Computed values

compound & system & functional & remark & thermodynamically stable charge state with EF at the 4H-SiC valence band maximum [e] & stable charge q for a Fermi energy at the 4H-SiC conduction-band edge [e] \\
\hline
N on C's site with added H near the interface of nitrided SiO2 on the polar faces of 4H-SiC & 6.4 Å into the 4H-SiC from interface 1, the Si face, (0001), of 4H-SiC against nitrided SiO2 & HISS & one site in one model; shallow levels aren't counted; its depth differs with its charge & 2 & 0.00 \\